r2SCAN meta-GGA gives La8AgAl2 (Immm) a density of states at the Fermi energy of 1.17 per eV per atom.
r2SCAN meta-GGA predicts that Ba2Pd3AuSn4 (P-4m2) has a density of states at the Fermi energy of 0.50 per eV per atom.
r2SCAN meta-GGA predicts that Ba3Ag4Sn8 (C2/m) has a density of states at the Fermi energy of 0.28 per eV per atom.
r2SCAN meta-GGA predicts that Sc3Pt4In4 (Immm) has a density of states at the Fermi energy of 0.34 per eV per atom.